tetragonal RhNbO$_{4}$ (P$\bar{4}$2$_{1}$m), (110) slab by r²SCAN -> semilocal ionisation energy 6.39 eV, semilocal electron affinity 4.94 eV
HgCrO4 (Cmcm), (112) surface by r²SCAN -> semilocal ionisation energy 7.16 eV, semilocal electron affinity 5.41 eV